Simulation summary

In$_2$TeS$_4$ in C2/m, biaxially strained by -2.25% in the (001) plane / HSE06+D3 / lowest Γ-point phonon frequency excluding acoustic modes (imaginary reported as negative): -87.22 cm-1
Ag$_7$Si in Fm$\bar{3}$m / GFN1-xTB (tight binding) / lowest Γ-point phonon frequency excluding acoustic modes (imaginary reported as negative): -36.70 cm-1